Computed values

With r2SCAN+U, we obtain for CsTlFeCrVO5(PO4) [C2/m] a largest atomic moment of 3.94 μB, a magnetisation of 0.00 T and a lead of parallel spins over the best other order of -35 meV per magnetic atom. Calculations on CrVO4-type TiPO4 [Cmcm] (double counting: following, bands: pbesol, kelvin: 600) with PBEsol+DMFT at 600 K, paramagnetic yield a gap of the paramagnet by DMFT of 1.5 eV, a paramagnet's largest lasting local moment along one axis by DMFT of 0.98 μB and a largest instantaneous local moment along one axis by DMFT of 1.31 μB. Calculations on Nb₄Al₈C₁₇ [P-3] (spin-unpolarized) with r2SCAN+rVV10 yield a formation energy of -0.17 eV per atom. Calculations on SrC2 [R-3m] with DFT-HSE06 yield a theoretical least direct gap of 0.35 eV. Calculations on Mg₃NiFe₂O₄(BO₃)₂ [Pbam] with r2SCAN+U yield a volume of 9.5 Å³ per atom. With DFT-r2SCAN, we obtain for Li₆O₂(O₂) [P2/m] a formation energy of -1.75 eV per atom. With DFT-r2SCAN, we obtain for V₆NiGe [Pm-3] a largest atomic moment of 0.41 μB, a magnetisation of 0.35 T, a size of the spin polarisation at Fermi level of 24 % and a lead of parallel spins over the best other order of 9 meV per magnetic atom. Calculations on KIrO₄ [I4₁/amd] with DFT-HSE06 yield a theoretical least direct gap of 2.03 eV. Calculations on BaPdAl2O5 [C2] with DFT-HSE06 yield a volume of 14.5 Å³ per atom. With DFT-r2SCAN, we obtain for the (010) surface of NiTh₅N₄ [Cmcm] (spin-unpolarized) a surface energy of 1.04 J/m². With r2SCAN+rVV10, we obtain for Li3As [P63/mmc] a density of 2.51 g/cm³, an energy above competing phases of -111 meV/atom and a cohesive energy of 2.80 eV/atom. Measurements on Li3As (P63/mmc) find a density of 2.42 g/cm³ (hexagonal, calculated density). With r2SCAN+rVV10, we obtain for Na₂MgSc₂Te₅ [C2/m] a volume of 27.9 Å³ per atom. With DFT-HSE06, we obtain for Cr₃ReO₈ [P-3m1] a theoretical band gap of 0.74 eV. Calculations on HfMoMnCo3Zn2 [Pmm2] with DFT-r2SCAN yield a density of 9.87 g/cm³, a cohesive energy of 4.12 eV/atom and a states at Fermi level of 0.414 per eV per atom. Calculations on Cs₂KNbSe₄ [P2₁2₁2₁] with HSEsol yield a net magnetic moment of 0.00 μB per atom. With DFT-r2SCAN, we obtain for Mg2Au [Pnma] a density of 7.20 g/cm³, an energy above competing phases of -10 meV/atom, a cohesive energy of 2.79 eV/atom and a states at Fermi level of 0.34 per eV per atom.